* monoclinic MgK$_4$S$_3$ (C2/m), (20$\bar{1}$) surface: DFT (r2SCAN) ionization potential (IP) 3.34 eV
* orthorhombic MnZnS$_2$ (Pna2$_1$), (110) surface: DFT (r2SCAN) ionization potential (IP) 6.13 eV